Computed values

Within DFT-PBE, a neutral Al antisite on the Ga site (Al_{Ga}) (next to 3 As and 1 Sb) in ordered Ga0.4Al0.6As0.6Sb0.4 (space group P1, No. 1) (30 atoms per supercell) is found to have an average outward displacement of the defect's nearest neighbors of -0.008 Å and a largest atomic shift in the host crystal of 0.013 Å. Within PET-OMat-S (machine-learned potential), Ga2AlNP2 (space group Imm2, No. 44) is found to have an incompressibility of 97 GPa. B2 CoFe was studied in DFT-PBE, where its D(E_F) equals 0.734 states/eV per atom, its mean carrier speed at the Fermi energy equals 3.410 10⁵ m/s, its spin polarization ratio near the Fermi energy equals -60.78 % and its maximum local spin moment equals 2.809 Bohr magnetons. Experimentally, it has an ordered moment of 3 μB (B2, for Fe, ordered alloy, approximate value, polarised neutron diffraction). A neutral Te vacancy (V_{Te}) (site 1 of 5) in ordered BiSbS0.5Te2.5 (space group P1, No. 1) (30-atom supercell, elemental reference states) was studied in DFT-PBEsol (remark: doubtful), where its formation enthalpy equals 1.27 eV.